[HSE06 hybrid DFT] diamond cubic Si, Mn interstitial (Mn(i)), charge +2, spin 5/2, about Td symmetry, nucleus: Si with 4 Si at 2.36 to 2.43 Å and 1 Mn at 2.77 Å, 2.77 Å from the atom with the most spin, mean of 6 alike (remark: the isotropic part lacks core polarization): smallest-magnitude principal value of the ²⁹Si hyperfine tensor = -2.23 MHz, ²⁹Si hyperfine parameter A_2 (principal values ordered by magnitude) = -2.95 MHz, largest-magnitude principal component of A(²⁹Si) = -5.90 MHz